Formula; Symmetry; Case; Method; Remark; Result
Li2BaTiO4; I-42m; -0.75% uniaxial strain along [001]; LDA; -; V/N 12.5 A^3/atom
ZrHfSe2Te2; P2/m, monoclinic; -; HSE06+D3(BJ); -; lowest ω_opt(Γ) (< 0 if imaginary) -108.1 1/cm
Rb3ClIBr; Imm2, orthorhombic; -; r2SCAN+D3(BJ)-ATM; -; "mean electronic dielectric constant ε∞ 2.475; n_avg (long-wavelength limit, mean over directions) 1.573"
Ba4AsSe2Cl; P2/m, monoclinic; -; r2SCAN; -; ΔHf -2.18 eV/atom
Lu2MgSiO6; I4/m, tetragonal; -; HSE06; -; calculated VBM–CBM gap 5.63 eV
SrCa2PbTeSe3; Pm; -; GW (G₀W₀@HSE06); -; calculated direct band gap 3.388 eV
FeSi2; P4/mmm; -; rev-vdW-DF2; -; "density of electronic states g(E) within roughly 0.2 eV on either side of the Fermi level 0.413 states/eV per atom; average vF 2.398 10⁵ m/s"
Ti2ZrHf3N6; P4/mmm, tetragonal; -; HISS+SOC; -; calculated VBM–CBM gap 0.00 eV
Ca2GeAl; Cmcm, orthorhombic; -; WC; -; density of electronic states g(E) within roughly 0.2 eV on either side of the Fermi level 0.519 states/eV per atom
TlOsCl6; R-3m, rhombohedral; -; r2SCAN; doubtful; electron effective mass 2.66 m_0
CdRb2O2; I4/mmm, tetragonal; -; PBEsol; without LO-TO splitting; maximum zone-center phonon frequency (no LO-TO splitting) 630 1/cm
AlCuNi2; I4/mmm, tetragonal; -; PBEsol; -; "lowest ω_opt(Γ) (< 0 if imaginary) 197.5 1/cm; phonon-limited basal-plane resistivity at 300 K 5.911 micro-ohm cm; phonon-induced electrical resistivity in the c direction at 300 K 2.637 micro-ohm cm; electron-phonon coupling constant λ 0.128; electron mean free path (EMFP) at 300 K 24.39 nm"
ZnSr2O2Br2; C2/m, monoclinic; +0.5% isotropic strain within the (100) plane; PBEsol; -; static dielectric constant κ 12.0
Al2In2PSb3; P3m1, trigonal; -; HSE06; -; V/N 29.7 A^3/atom
In2NaCsBr4; P2/m, monoclinic; -; EV93; -; hole effective mass (harmonic mean over directions) 1.167 m_0
TaZr2C2; C2/c, monoclinic; -; PBEsol; without LO-TO splitting; maximum zone-center phonon frequency (no LO-TO splitting) 661 1/cm